With rev-vdW-DF2, we obtain for the reaction Si2Cl6* → SiCl2SiCl3* + Cl* on Co/Si-terminated CoSi(100) precovered with 13.7 Si per nm² (1.17 nm² cell) a stretched Si-Cl bond length in the TS geometry (bond breaking) of 2.15 Å, a modulus of the imaginary harmonic frequency of the transition structure on a rigid slab of 59 cm⁻¹, a net QTAIM charge on the adsorbate in the transition state of -0.38 e and a ΔE_ZPE‡ for the forward reaction of -0.02 eV.
Calculations on dissociation of adsorbed SiH₃Cl into SiH₃* and Cl* on Si-terminated MoSi₂(112) (tetragonal phase) bearing 4.0 N(CH₃)₂ per nm² (1.24 nm² cell) with rev-vdW-DF2 (remark: the barrier may be too low, as DFT didn't follow the whole path) yield a stretched Si-Cl bond length in the TS geometry (bond breaking) of 3.42 Å, a modulus of the imaginary harmonic frequency of the transition structure on a rigid slab of 53 cm⁻¹, a net QTAIM charge on the adsorbate in the transition state of -0.44 e and a ΔE_ZPE‡ for the forward reaction of -0.04 eV.
With rev-vdW-DF2, we obtain for the HfSi(210) surface reaction SiCl₂CH₃* → SiClCH₃* + Cl* (Si-terminated slab, cell edges b < c < a) a stretched Si-Cl bond length in the TS geometry (bond breaking) of 2.86 Å, a modulus of the imaginary harmonic frequency of the transition structure on a rigid slab of 103 cm⁻¹, a net QTAIM charge on the adsorbate in the transition state of -0.88 e and a ΔE_ZPE‡ for the forward reaction of -0.02 eV.
Calculations on SiCl₂F₂* → SiClF₂* + Cl* on the Ni/Si-terminated NiSi(010) surface (lattice parameters b < a < c) with rev-vdW-DF2 yield a stretched Si-Cl bond length in the TS geometry (bond breaking) of 2.14 Å, a modulus of the imaginary harmonic frequency of the transition structure on a rigid slab of 105 cm⁻¹, a net QTAIM charge on the adsorbate in the transition state of -0.23 e and a ΔE_ZPE‡ for the forward reaction of -0.02 eV.